HSE06 on r2SCAN geometries gives an O atom (neighbours Ga at 1.85 Å (which has 4 O), Ga at 1.86 Å (4 O), Zn at 1.99 Å (4 O); 2.59 Å from the defect) at an O vacancy (charge +1; the missing O was bonded to 2 In and 2 Zn; nearest metals Zn at 1.9 Å, Zn at 2.0 Å, In at 2.4 Å, In at 2.5 Å and Ga at 3.3 Å) in amorphous In-Ga-Zn-O (In:Ga:Zn = 2:1:1) (remark: a learned potential made the glass; it may ionize in a larger cell; this form is never the stable one in HSE06) a s contribution to the local spin moment in the PAW sphere of 0.004 electrons and a p spin population ρ_p inside the atom's PAW sphere of 0.020 electrons.